First-principles data

cubic Cs2MnBr6 (111) surface (Fm-3m), 12.2 Å film
functional: HSE06 hybrid DFT
calculated electronic band gap: 1.39 eV

orthorhombic SrGa2Al (Pnma), Sn substituting for Al, 1 in 8
functional: HSE06 hybrid DFT
DOS within ~0.4 eV of EF: 0.222 states/eV per atom

trigonal Mg3LaAl8 (P3m1)
functional: r2SCAN meta-GGA
remark: doubtful: the k-mesh, or the interpolation on it, may be too coarse
length of lattice vector a: 5.556 Å
lattice constant c: 8.762 Å

Sc2HfRu3 (P4/mmm)
functional: DFT (PBEsol)
DOS within ~0.2 eV of EF: 0.616 states/eV per atom
G_Hill: 77.96 GPa
Young's modulus (Voigt–Reuss–Hill average): 203.5 GPa
stiffness matrix element C11: 321.2 GPa
stiffness matrix element C12: 106.8 GPa
stiffness matrix element C13: 101.6 GPa

cubic MgHfFe4 (F-43m)
functional: DFT (PBEsol)
length of lattice vector a: 6.787 Å

monoclinic Sr3PbCu2O6 (C2)
functional: DFT (PBEsol)
magnetization M: 0.00 μB per atom

orthorhombic Tl2HgSe2 (010) surface (Pbam), 17.1 Å film
functional: HSE06 hybrid DFT
calculated electronic band gap: 1.67 eV

trigonal MnCr2O8 (P-3), 2D sheet, 2 layers
functional: r2SCAN meta-GGA
largest atomic spin magnetic moment: 2.519 μ_B

SnGeTe3, Al substituting for Ge in a sheet, 1 in 6
functional: DFT (PBEsol)
workfunction: 4.84 eV

VSnSe4 (P-1)
functional: HISS
DOS within ~0.4 eV of EF: 0.394 states/eV per atom
electron spin polarization in an energy window around EF: 43.84 %
largest atomic spin magnetic moment: 1.922 μ_B

rhombohedral ordered In0.6Ga0.4As0.8Sb0.2 (11-20) surface (R3m), 6.4 Å film
functional: DFT-LDA
E_vac − E_VBM: 5.11 eV

tetragonal ScRhIn5 (P4/mmm), Y substituting for Sc, 1 in 4
functional: r2SCAN meta-GGA
length of lattice vector a: 4.584 Å
lattice constant c: 7.345 Å
doped-site bond distance d_avg, averaged over the 12 nearest neighbours: 3.220 Å
volume change per atom: 1.210 %

tetragonal ZrPd4Zn5 (P4/mmm), neutral Pd vacancy defect (next to 5 Pd, 8 Zn and 1 Zr), 40-atom cell, from the pure elements
functional: DFT-LDA
remark: doubtful: it includes the strain energy of another functional's geometry
E_form: 2.13 eV

monoclinic ordered Ta0.25Nb0.75Se0.25S2.75 (Pm)
functional: rev-vdW-DF2
formation energy: -0.97 eV per atom

tetragonal WCo2Pt (100) surface (I-4m2), 5.5 Å film
functional: PBEsol+DMFT
max. long-lived d moment (PM state): 1.513 μ_B
largest instantaneous d-shell moment m_inst: 1.849 μ_B
quasiparticle mass renormalisation: 3.679

tetragonal TiTaRu4Al2 (P4/mmm)
functional: DFT (PBEsol)
DOS within ~0.4 eV of EF: 0.622 states/eV per atom